crystal  symmetry  case  functional  result
C6H4Se4  P2_1/c  lattice fixed to that of C6H4S4  HSE06+D3  mean nearest-neighbor separation 1.344 Å; mean bond length between the Se site and its 2 nearest neighbours 1.881 Å
In3Al5As3Sb5  R3m  lattice fixed to that of Ga3Al5As3Sb5  DFT (r2SCAN)  mean nearest-neighbor separation 2.544 Å; mean bond length between the In site and its 4 nearest neighbours 2.661 Å
TiNbMo6  P4/mmm  +4.5% shear strain between [110] and [001]  DFT (r2SCAN)  mean nearest-neighbor separation 2.699 Å; distance from molybdenum to the closest atom in its first coordination shell 2.697 Å; longest Mo bond length in the first coordination shell 2.787 Å
SeO2  P212121  +3.6% shear strain between [100] and [001]  HSE06+D3  mean nearest-neighbor separation 1.670 Å; distance from oxygen to the closest atom in its first coordination shell 1.613 Å; longest O bond length in the first coordination shell 1.841 Å
VPt4Si5  P3m1  +2.4% biaxial strain in the (0001) plane, other dimensions held  DFT (r2SCAN)  mean nearest-neighbor separation 2.470 Å; distance from platinum to the closest atom in its first coordination shell 2.412 Å; longest Pt bond length in the first coordination shell 2.898 Å
Li7Ni2  P-31m  on the lattice of Li7Au2  DFT (r2SCAN)  mean nearest-neighbor separation 2.610 Å; mean bond length between the Ni site and its 12 nearest neighbours 2.764 Å
Ag3AlB8  P6/mmm  lattice fixed to that of Mg3AlB8  DFT (r2SCAN)  mean nearest-neighbor separation 1.992 Å; mean bond length between the Ag site and its 12 nearest neighbours 2.524 Å
Ba2Y2O4IBr  P4mm  lattice fixed to that of Sr2Y2O4IBr  hybrid DFT (HSE06)  mean nearest-neighbor separation 2.536 Å; mean bond length between the Ba site and its 4 nearest neighbours 2.507 Å
Fe2Co3Sn  P-3m1  lattice fixed to that of Fe2Co3Ga  DFT-PBEsol  mean nearest-neighbor separation 2.353 Å; mean bond length between the Sn site and its 8 nearest neighbours 2.463 Å
CaTl2Se2O8  R-3m  lattice fixed to that of SrTl2Se2O8  hybrid DFT (HSE06)  mean nearest-neighbor separation 1.831 Å; mean bond length between the Ca site and its 6 nearest neighbours 2.503 Å
As4Te3  R-3m  +1.6% equibiaxial strain in (0001), other strain components zero  DFT (r2SCAN)  mean nearest-neighbor separation 2.801 Å; distance from tellurium to the closest atom in its first coordination shell 2.833 Å; longest Te bond length in the first coordination shell 3.000 Å
In2Ga3P2Sb3  R3m  lattice fixed to that of In2Al3P2Sb3  DFT (r2SCAN)  mean nearest-neighbor separation 2.572 Å; mean bond length between the Ga site and its 4 nearest neighbours 2.597 Å
orthorhombic perovskite KNbO3  -  shear strain of +1.5% between the [001] and [100] directions  hybrid DFT (HSE06)  mean nearest-neighbor separation 2.047 Å; distance from niobium to the closest atom in its first coordination shell 1.855 Å; longest Nb bond length in the first coordination shell 2.204 Å
VCu2  Cmcm  lattice fixed to that of VAu2  DFT-PBEsol  mean nearest-neighbor separation 2.777 Å; mean bond length between the Cu site and its 10 nearest neighbours 2.819 Å
MnPd5Si  P4/mmm  +3.6% equibiaxial strain in (001), other strain components zero  DFT-PBEsol  mean nearest-neighbor separation 2.565 Å; distance from silicon to the closest atom in its first coordination shell 2.469 Å; longest Si bond length in the first coordination shell 2.469 Å
InAuAs2  C2/m  +1.6% equibiaxial strain in (001), other strain components zero  DFT (r2SCAN)  mean nearest-neighbor separation 2.612 Å; distance from arsenic to the closest atom in its first coordination shell 2.500 Å; longest As bond length in the first coordination shell 2.561 Å